At the PBEsol level, a (100) slab of Ni₅Pd (~8 Å thick ({110} of the parent cubic lattice), outermost Ni replaced by Pt) shows a theoretical band gap of 0.00 eV.